DFT results

Compound; System; Theory; Si-Si bond length of the newly formed bond in the product [Å]; Bond distance of the new H-Si bond in the product state [Å]
otherwise H-covered Si(110); reaction Si3H8(g) → SiH(SiH3)2* + H* (dissociative adsorption) at two top atoms that surface each other across a trough (bare Si and bare Si), 1.25 nm² cell; r2SCAN+rVV10; 2.36; 1.49